Calculated properties

According to r2SCAN+rVV10, a Cl atom (bonded to 2 In of the surface) of reacted HfCl4 (split into Cl3Hf (on In and O) and Cl (on In)) on adsorbate-free In<sub>2</sub>O<sub>3</sub>(111) in the bixbyite structure (coverage 0.56 per nm²) (remark: other products may be lower) has a smallest r(Cl–In) to a substrate atom of 2.66 Å, a max. Cl-In bond length (adsorbate-substrate) of 2.82 Å and a perpendicular height above the outermost heavy atom of the adsorbate-free substrate of 0.8 Å.